Computed values

Calculations on C<sub>4</sub>NbTi<sub>3</sub> (P-43m, No. 215) (+2% [110] uniaxial strain, lateral dimensions fixed) with DFT-PBE yield a density of states within about 0.2 eV of the Fermi level of 0.408 states/eV per atom.
With CHGNet 0.3.0+D3(BJ) (machine-learned potential), we obtain for CdI2-type magnesium diiodide (under biaxial strain of +1% in the (0001) plane) an energy relative to the unstrained cell of 0.620 meV/atom and a mean in-plane stress, positive in tension of 0.301 GPa.
Calculations on MgZnSi2O6 (Cm) with rigid-ion Morse (force field) yield a volume of 10.0 Å³ per atom.
Calculations on AgAuO (P4/mmm, No. 123) with revPBE yield a density of states within about 0.2 eV of the Fermi level of 0.247 states/eV per atom and a mean Fermi velocity of 7.099 10⁵ m/s.
Calculations on Li2TaNbO6 (R-3) with MACE-MPA-0 (machine-learned potential) yield a volume of 11.0 Å³ per atom.
With WC, we obtain for Mn<sub>2</sub>O<sub>4</sub>Sr (C2/c, No. 15) a net moment of 0.00 μB per atom.
With rigid-ion Morse (force field), we obtain for Zr2SiGeO8 (Pmmm) (-1% biaxial strain in the (010) plane) an energy relative to the unstrained cell of 4.740 meV/atom and a mean in-plane stress, positive in tension of -7.076 GPa.
Calculations on ordered Sn<sub>0.125</sub>Si<sub>0.875</sub> (R3, No. 146) (with the lattice vectors of GeSi<sub>7</sub>) with GFN1-xTB (tight binding) yield a density of states within about 0.2 eV of the Fermi level of 0.147 states/eV per atom.
Calculations on InSn (Cmme, No. 67) (-4.5% biaxial strain in (100), no Poisson relaxation) with DFT (r2SCAN) yield a density of states within about 0.2 eV of the Fermi level of 0.465 states/eV per atom and a mean Fermi velocity of 10.93 10⁵ m/s.
Calculations on zirconium(IV) silicate (ZrSiO<sub>4</sub>) (P2<sub>1</sub>2<sub>1</sub>2, No. 18) with DFT (r2SCAN) yield a hole mass (harmonic mean over directions) of 1.567 m_e.
With DFT-PBEsol, we obtain for ordered In<sub>0.2</sub>Al<sub>0.2</sub>Ga<sub>0.6</sub>Sb (Pm, No. 6) (+3% uniaxial strain parallel to [001]) an energy relative to the unstrained cell of 6.684 meV/atom and a uniaxial stress, positive in tension of 2.428 GPa.
With DFT-PBEsol, we obtain for ordered In<sub>0.75</sub>Al<sub>0.25</sub>N (Pm, No. 6) (+2% [100] uniaxial strain, lateral dimensions fixed) an energy relative to the unstrained cell of 4.407 meV/atom and a uniaxial stress, positive in tension of 5.178 GPa.
Calculations on Zr2Ti3N5 (C2/m) with DFT (r2SCAN) yield a density of states within about 0.2 eV of the Fermi level of 0.403 states/eV per atom.
Calculations on a 2D sheet of GaInSe<sub>3</sub> (+1% in-plane uniaxial strain perpendicular to the shortest lattice vector) with DFT-PBEsol yield a calculated band gap of 0.33 eV.
With DFT (LDA), we obtain for ReMoSe4 (P-6m2) a density of states within about 0.2 eV of the Fermi level of 0.634 states/eV per atom and a largest spin moment on one atom of 0.030 μB.
Calculations on tungsten triselenide (WSe<sub>3</sub>) (P-42<sub>1</sub>m, No. 113) with DFT-PBE (remark: doubtful: it includes the strain energy of another functional's geometry) yield an energy relative to the P4/ncc structure of 280.9 meV/atom.